Within transition-state theory on HSE06-D3(BJ)//r2SCAN+rVV10, the reaction O-[C4H12NSi]* + WF6 → O-WF5* + [C4H12NSi]F at a full inhibitor layer of bis(dimethylamino)dimethylsilane (bound by SiMe2(NMe2)2 + H* → SiC4H12N* + C2H7N; 2.1 per nm²) on a-SiO2 with a surface OH coverage of 4.1 per nm² (1.45 nm² cell, gas at 10 Pa) (remark: not checked against measurements; one patch of a glass that a learned potential made; the slab has a lower form; with estimated vibrations) is found to have a decadic logarithm of the rate coefficient in s⁻¹ for reaction out of the adsorbed state at 400 °C of -3.1.
The reaction O-H* + Hf(NEtMe)4 → O-Hf(NEtMe)3* + HNEtMe (Hf(NEtMe)4 = tetrakis(ethylmethylamido)hafnium) at a full inhibitor layer of acetic acid (bound by AcOH + OH* → C2H3O2* + H2O; 6.7 per nm²), less one molecule per cell, on a-HfO2 with a surface OH coverage of 6.7 per nm² (1.19 nm² cell, gas at 10 Pa) was studied in transition-state theory on rev-vdW-DF2//r2SCAN+rVV10 (remark: not checked against measurements; a surface atom is drawn up, over an unknown barrier; crowded by its periodic images; from a constrained structure, not a true saddle; one patch of a glass that a learned potential made; the true top may be higher; with estimated vibrations), where its decadic logarithm of the rate coefficient in s⁻¹ for reaction out of the adsorbed state at 250 °C equals 3.8.
The reaction [C4H4S]* + Ru(tmm)(CO)3 → [C4H4S]Ru(tmm)(CO)2* + CO (Ru(tmm)(CO)3 = tricarbonyl(trimethylenemethane)ruthenium) at a full inhibitor layer of thiophene (bound by thiophene → C4H4S*; 2.5 per nm²), less one molecule per cell, on bare Ru(0001) surface (1.57 nm² cell, gas at 10 Pa) was studied in transition-state theory on optB88-vdW//r2SCAN+rVV10 (remark: not checked against measurements; from a constrained structure, not a true saddle; the top may be a constrained point on the way into the layer; with estimated vibrations), where its decadic logarithm of the rate coefficient in s⁻¹ for reaction out of the adsorbed state at 250 °C equals 7.3.
Within transition-state theory on optB88-vdW//r2SCAN+rVV10, the reaction [C2H3O2]* + Ru(acac)3 → acac* + [C2H3O2]Ru(acac)2 (Ru(acac)3 = tris(acetylacetonato)ruthenium) at a full inhibitor layer of acetic acid (bound by AcOH + NH2* → C2H3O2* + NH3; 4.3 per nm²) on amorphous Si3N4 with 4.3 NH2 and 4.3 NH per 100 Å² of surface (1.16 nm² cell, gas at 10 Pa) (remark: not checked against measurements; crowded by its periodic images; from a constrained structure, not a true saddle; its edge-sharing tetrahedra may be unusually reactive; one patch of a glass that a learned potential made; the slab has a lower form; with estimated vibrations) is found to have a decadic logarithm of the rate coefficient in s⁻¹ for reaction out of the adsorbed state at 250 °C of -28.2.
The reaction Hf(NEtMe)4 → Hf(NEtMe)3* + NEtMe* (Hf(NEtMe)4 = tetrakis(ethylmethylamido)hafnium) on a-Al2O3 with a surface OH coverage of 7.2 per nm² (2.22 nm² cell, gas at 10 Pa) was studied in transition-state theory on ωB97M-V//r2SCAN+rVV10 (remark: r2SCAN+rVV10 missed its lab check on sticking probabilities; includes a surface proton's move; one patch of a glass that a learned potential made; the slab has a lower form; with estimated vibrations), where its decadic logarithm of the rate coefficient in s⁻¹ for reaction out of the adsorbed state at 250 °C equals 3.6.
The reaction O-[C6H11]* + MoO2Cl2 → O-MoOCl2(O[C6H11])* at a full inhibitor layer of 3-hexyne (bound by hexyne + H* → C6H11*; 2.7 per nm²) on amorphous TiO2 with 4.1 OH per nm² (1.46 nm² cell, gas at 10 Pa) was studied in transition-state theory on HSE06-D3(BJ)//r2SCAN+rVV10 (remark: not checked against measurements; an unconfirmed saddle; one patch of a glass that a learned potential made; with estimated vibrations), where its decadic logarithm of the rate coefficient in s⁻¹ for reaction out of the adsorbed state at 400 °C equals 4.8.
Within transition-state theory on rev-vdW-DF2//r2SCAN+rVV10, the reaction MoOCl4 → MoOCl3* + Cl* at a full inhibitor layer of acetylacetone (enol) (bound by Hacac → C5H7O2* + ½ H2; 3.4 per nm²), less one molecule per cell, on clean TiN(100) (1.78 nm² cell, gas at 10 Pa) (remark: not checked against measurements; from a constrained structure, not a true saddle; its electronic state is in doubt; with estimated vibrations) is found to have a decadic logarithm of the rate coefficient in s⁻¹ for reaction out of the adsorbed state at 400 °C of 11.9, a log kb (base 10, backward reaction, s⁻¹) at 400 °C of 12.7 and a log10(r_fwd / s⁻¹) per site at 400 °C, reverse reaction neglected of 4.1.
Within transition-state theory on optB88-vdW//r2SCAN+rVV10, the reaction [C2H6N]* + HfCp2Cl2 → Cl* + [C2H6N]Hf(C5H5)2Cl (HfCp2Cl2 = dichlorobis(cyclopentadienyl)hafnium) at a full inhibitor layer of bis(dimethylamino)dimethylsilane (bound by SiMe2(NMe2)2 → SiC4H12N* + C2H6N*; 1.3 per nm²) on bare W(110) surface (1.48 nm² cell, gas at 10 Pa) (remark: not checked against measurements; from a constrained structure, not a true saddle; with estimated vibrations) is found to have a decadic logarithm of the rate coefficient in s⁻¹ for reaction out of the adsorbed state at 250 °C of -3.4.
The reaction MoOCl4 → MoOCl4* (between the inhibitors) at a full inhibitor layer of butanethiol (bound by BuSH → C4H9S* + ½ H2; 5.9 per nm²) on bare Mo(110) (1.54 nm² cell, gas at 10 Pa) was studied in transition-state theory on rev-vdW-DF2//r2SCAN+rVV10 (remark: not checked against measurements; each molecule is taken to wait as the bound ion; from a constrained structure, not a true saddle; the adsorbed precursor is ionized, so this holds only at about one per cell; the inhibitors move aside, over an unknown barrier; the top may be a constrained point on the way into the layer; with estimated vibrations), where its decadic logarithm of the rate coefficient in s⁻¹ for reaction out of the adsorbed state at 400 °C equals -5.9.
The reaction Ru(CO)3(tmm·H)* + H2 → Ru(CO)2(tmm·H)(H2)* + CO on amorphous Ta2O5 at a coverage of 4.7 OH/nm² after conversion of one O-H* site to O-Ru(CO)3(tmm·H)* by Ru(tmm)(CO)3 with no gaseous byproduct (1.27 nm² cell, gas at 10 Pa) was studied in transition-state theory on ωB97M-V//r2SCAN+rVV10 (remark: not checked against measurements; a lower path may exist; one patch of a glass that a learned potential made; the slab has a lower form; with estimated vibrations), where its decadic logarithm of the rate coefficient in s⁻¹ for reaction out of the adsorbed state at 250 °C equals -2.0.
Within transition-state theory on optB88-vdW//r2SCAN+rVV10, the reaction AlMe3 → C3H8Al* + H* (by C-H scission; AlMe3 = trimethylaluminium) at a full inhibitor layer of acetic acid (bound by AcOH → C2H3O2* + ½ H2; 6.7 per nm²), less one molecule per cell, on bare Cu(111) (1.48 nm² cell, gas at 10 Pa) (remark: not checked against measurements; the inhibitors move aside, over an unknown barrier; with estimated vibrations) is found to have a decadic logarithm of the rate coefficient in s⁻¹ for reaction out of the adsorbed state at 250 °C of -2.1.
Within transition-state theory on optB88-vdW//r2SCAN+rVV10, the reaction [C6H5N]H* + Hf(NMe2)4 → [C6H5N]Hf(NMe2)3* + HNMe2 (Hf(NMe2)4 = tetrakis(dimethylamido)hafnium) at a full inhibitor layer of aniline (bound by aniline + OH* → C6H6N* + H2O; 2.3 per nm²), less one molecule per cell, on hydroxylated m-ZrO2(-111) surface (4.5 bridging OH/nm²) (1.33 nm² cell, gas at 10 Pa) (remark: not checked against measurements; from a constrained structure, not a true saddle; the top may be a constrained point on the way into the layer; with estimated vibrations) is found to have a decadic logarithm of the rate coefficient in s⁻¹ for reaction out of the adsorbed state at 250 °C of 4.8.